Simulation summary

[r2SCAN meta-GGA] Ga8Sn (110) in I4/mmm, #139, 18.4 Å film (remark: doubtful): density of states within about 0.2 eV of the Fermi level = 0.375 states/eV per atom
[r2SCAN meta-GGA] PdNi2Zn3, (110) film, about 8 Å thick, with Mn for the outermost Ni (remark: doubtful): density of states within about 0.2 eV of the Fermi level = 0.472 states/eV per atom
[r2SCAN meta-GGA] Ru2CuAl6 (100) in C2/m, #12, 16.7 Å film: density of states within about 0.2 eV of the Fermi level = 0.308 states/eV per atom
[GGA-PBEsol] LaPdNiSb2 (100) in P4/nmm, #129, 6.8 Å film (remark: doubtful): density of states within about 0.2 eV of the Fermi level = 0.555 states/eV per atom
[GGA-PBEsol] MgScAu2 (11-20) in P6_3/mmc, #194, 11.3 Å film: density of states within about 0.2 eV of the Fermi level = 0.786 states/eV per atom
[HISS] Ti6Ta2Mo in P-3: density of states within about 0.2 eV of the Fermi level = 0.457 states/eV per atom
[GGA-PBEsol] Hf3ZrC2N2 in R3m, (11-20) surface, 6.5 Å film: density of states within about 0.2 eV of the Fermi level = 0.493 states/eV per atom
[HSE06 hybrid DFT] RhCo2Ni2Al5 in P4/mmm, #123: density of states within about 0.2 eV of the Fermi level = 0.251 states/eV per atom, spin polarisation near the Fermi level = -1.23 %, largest spin moment on one atom = 1.218 μB
[DFT-LDA] YAuSi (11-20) in P-6m2, #187, 10.7 Å film: density of states within about 0.2 eV of the Fermi level = 0.503 states/eV per atom
[HSE06 hybrid DFT] Ba2AgSi (11-20) in R3m, #160, 6.8 Å film: density of states within about 0.2 eV of the Fermi level = 0.394 states/eV per atom
[r2SCAN meta-GGA] Y3PtGa3Sn2 (10-10) in P-62m, #189, 12.5 Å film (remark: doubtful): density of states within about 0.2 eV of the Fermi level = 0.323 states/eV per atom
[GGA-PBEsol] PdZrSb2 (100) in P4/nmm, #129, 4.2 Å film: density of states within about 0.2 eV of the Fermi level = 0.325 states/eV per atom
[DFT-LDA] NiAuSn2 in Pmmn, #59: density of states within about 0.2 eV of the Fermi level = 0.435 states/eV per atom
[HSE06 hybrid DFT] TaAl6, thin (101)-oriented layer, about 8 Å thick ({771} on the underlying cubic axes): density of states within about 0.2 eV of the Fermi level = 0.436 states/eV per atom
[GGA-PBEsol] Sr2CaAg3 (10-10) in P-3m1, #164, 9.3 Å film: density of states within about 0.2 eV of the Fermi level = 0.732 states/eV per atom
[mBEEF] MgAuZn2 in I4/mmm: density of states within about 0.2 eV of the Fermi level = 0.195 states/eV per atom, mean Fermi velocity = 11.18 10⁵ m/s
[WC] Ti2TaSn (110) in P4/mmm, #123, 4.8 Å film: density of states within about 0.2 eV of the Fermi level = 1.639 states/eV per atom
[HSE06 hybrid DFT] MgPt8 in I4/mmm: density of states within about 0.2 eV of the Fermi level = 0.696 states/eV per atom
[r2SCAN+D3(BJ)-ATM+SOC] Mg3WN3 (001) in Cmcm, #63, 8.9 Å film: density of states within about 0.2 eV of the Fermi level = 0.273 states/eV per atom
[BEEF-vdW] MoCr4 in I4/m, (110) surface, 9.1 Å film: density of states within about 0.2 eV of the Fermi level = 0.899 states/eV per atom
[HSE06 hybrid DFT] Zr6InC (11-20) in R-3, #148, 12.8 Å film: density of states within about 0.2 eV of the Fermi level = 0.732 states/eV per atom
[HISS+SOC] CaMgLaAg in P4mm, (110) surface, 8.0 Å film: density of states within about 0.2 eV of the Fermi level = 0.664 states/eV per atom
[r2SCAN meta-GGA] EuPtGe (001) in P2_13, #198, 9.7 Å film: density of states within about 0.2 eV of the Fermi level = 1.460 states/eV per atom, spin polarisation near the Fermi level = 65.80 %, largest spin moment on one atom = 6.890 μB
[r2SCAN meta-GGA] Na2TcI6 in R-3, sheet, 2 layers: density of states within about 0.2 eV of the Fermi level = 1.119 states/eV per atom
[mBEEF] Ir4Rh (10-11) in R-3m, #166, 7.0 Å film: density of states within about 0.2 eV of the Fermi level = 1.285 states/eV per atom
[HISS] Ca6Pt5Ag (010) in Cmmm, #65, 22.0 Å film: density of states within about 0.2 eV of the Fermi level = 0.164 states/eV per atom
[r2SCAN meta-GGA] Fe5Co4Ni in P4/m, #83: density of states within about 0.2 eV of the Fermi level = 0.679 states/eV per atom, spin polarisation near the Fermi level = -64.52 %, largest spin moment on one atom = 3.123 μB
[TM] YPtPdIn (110) in F-43m, #216, 4.7 Å film: density of states within about 0.2 eV of the Fermi level = 0.531 states/eV per atom
[r2SCAN+SOC] Pt8Te (001) in I4/mmm, #139, 7.9 Å film: density of states within about 0.2 eV of the Fermi level = 1.099 states/eV per atom
[HSE06 hybrid DFT] IrGe in Pnma: density of states within about 0.2 eV of the Fermi level = 0.413 states/eV per atom
[HSE06 hybrid DFT] MnPSe4 in C2/m, #12, two-dimensional crystal, 1 layer: density of states within about 0.2 eV of the Fermi level = 0.279 states/eV per atom, spin polarisation near the Fermi level = -4.32 %, largest spin moment on one atom = 3.493 μB
[GGA-PBEsol] ordered In2S1.5Se1.5 in C2, #5: density of states within about 0.2 eV of the Fermi level = 0.124 states/eV per atom, shear modulus (Hill average) = 19.82 GPa, Young's modulus (Hill average) = 54.39 GPa, Poisson's ratio (Hill average) = 0.372, longitudinal speed of sound in a polycrystal = 4.184 km/s, transverse speed of sound in a polycrystal = 1.889 km/s